Simulation summary

compound & symmetry & case & theory & remark & result \\
\hline
β-gallium sesquioxide & C2/m & indium dopant on a gallium site neighboring a sulfur dopant on an oxygen site (InGa–SO), charge +1, spin 1/2, on the O site with 3 Ga at a mean 1.91 Å and the Ga site with 6 O at a mean 2.00 Å, about C1 symmetry, nucleus: Ga with 5 O at 1.93 to 2.08 Å and 1 S at 2.34 Å, 2.34 Å from the atom with the most spin & r2SCAN on HSE06 geometries & this charge is never the stable one & C_Q(⁶⁹Ga) -8.53 MHz; net spin within the atom's Voronoi cell -0.001 electrons \\
bare monoclinic ZrO2(-111) & - & ordered monolayer of the sulfonic acid C4H10O3S (R-SO3H → RSO3* + H*, R = butyl, H* on a surface anion), 2.25 molecules per nm², 1 per cell & r2SCAN+rVV10 on rev-vdW-DF2 geometries & not checked against measurements & ΔE_rxn per molecule (vs uncoated surface + gas, negative if favourable) -3.55 eV \\
bare W(100) surface & - & one impact of a neutral 25 eV He atom, incidence: normal, impact parameters: 1.86 Å and 1.99 Å (two first-layer W atoms), slab temperature: 0 K, depth origin: topmost host atom, positive downward & r2SCAN molecular dynamics & one trajectory, not a mean & E_kin,proj(t = 0.4 fs) 24.93 eV; E_kin,proj(t = 2.3 fs) 24.77 eV; E_kin,proj(t = 4.1 fs) 24.40 eV; E_kin,proj(t = 6 fs) 23.60 eV; E_kin,proj(t = 8 fs) 22.00 eV; E_kin,proj(t = 10 fs) 19.35 eV \\
monoclinic hafnium(IV) oxide & - & nitrogen dopant on an oxygen site neighboring a tantalum dopant on a hafnium site (NO–TaHf), most favourable atomic arrangement for each defect charge & HSE06 & the pair may not be bound; the supercell may bias an open shell's anisotropy; not checked against measurements & E_f(strained) − E_f(unstrained) for q = +3 at E_F = E_VBM, hydrostatic ΔV/V_0 = -1.5% 3 meV; E_f(strained) − E_f(unstrained) for q = +3 at E_F = E_VBM, hydrostatic ΔV/V_0 = +1.5% -31 meV; formation energy at -2% (001) biaxial strain relative to the unstrained crystal, charge state +3, Fermi level at the valence band maximum -249 meV; formation energy at +2% (001) biaxial strain relative to the unstrained crystal, charge state +3, Fermi level at the valence band maximum 10 meV; ΔE^f (q = +3, E_F = E_v, σ ∥ [100], ε = -1%) -50 meV; ΔE^f (q = +3, E_F = E_v, σ ∥ [100], ε = +1%) 46 meV \\
zincblende zinc monosulfide & - & chromium at an interstitial site (Cr_i), at the energy minimum of the migration path & HSE06 & not checked against measurements & relaxation volume ΔV_rel of the +1 charge state, Fermi energy at the valence band edge 16.8 Å³; relaxation volume ΔV_rel of the +1 charge state, Fermi energy at the conduction band edge 27.0 Å³ \\
amorphous multicomponent oxide with In, Ga and Zn cations in a mole ratio of 5:1:6 & - & H on metal at an O vacancy holding one H (charge -1; with two electrons trapped on metals) & r²SCAN & such values missed their lab check, which had only other elements; a learned potential made the glass; most sites may ionize in a larger cell; some sites aren't minima in HSE06; some sites include a lasting rearrangement of the glass; most sites are probably less stable than at charge +1 & size of the quadrupole coupling C_Q of ²H, mean over the 10 sites where it's bonded to 1 In and 1 Zn 0.060 MHz; mean abs(C_Q) of ²H over 3 sites coordinated by 2 Zn 0.073 MHz \\
anatase titanium(IV) oxide & - & yttrium dopant on a titanium site (YTi), total magnetic moment 1 μB for q = 0 and 0 μB for q = -1 & r²SCAN & the same atoms are lower as another defect; from an extrapolated curve; such barriers missed their lab check, and real ones can be far lower & Marcus electron-capture barrier, q = 0 0.29 eV \\
Ni2Al3 & P-3m1 & B at a vacancy trap on the Al sublattice, energetically most favorable Al site & r²SCAN & not checked against measurements; the lowest interstitial has a host atom off its site, which may take a high barrier to reach; in the undisturbed crystal it would dissolve less, bind to vacancies more strongly and perhaps move faster & common logarithm of the vacancy content per matrix atom that puts half of the B in B–vacancy complexes at 100 °C -38.4; common logarithm of the vacancy content per matrix atom that puts half of the B in B–vacancy complexes at 400 °C -21.3; common logarithm of the vacancy content per matrix atom that puts half of the B in B–vacancy complexes at 800 °C -13.3 \\